Formula  Symmetry  Case  Theory  Remark  ω_max(Γ) [cm-1]
Al3As2Sb  I-4m2  -  LDA  without LO-TO splitting  372
CdZnSe2  R3m  keeping the MgZnSe2 lattice  PET-OMAD-S (machine-learned potential)  without LO-TO splitting  225